DFT results

compound & method & remark & forward reaction barrier relative to the local minimum directly before the TS [eV] & reverse activation energy relative to the adjacent product-side local minimum [eV] \\
\hline
the reaction SiCl2N(CH3)2* → N(CH3)2* + SiCl2* on CoSi2(110) & non-spin-polarized r2SCAN+rVV10//rev-vdW-DF2 in VASP & the same calculation in rev-vdW-DF2 missed its lab check; these minima needn't be the lowest & 0.352 & 0.832 \\
reaction Al(N(CH3)2)2* → Al(N(CH3)2)* + N(CH3)2* on η2-CuAl(001) & non-spin-polarized r2SCAN+rVV10//rev-vdW-DF2 in VASP & the same calculation in rev-vdW-DF2 missed its lab check; these minima needn't be the lowest & 1.435 & 0.098 \\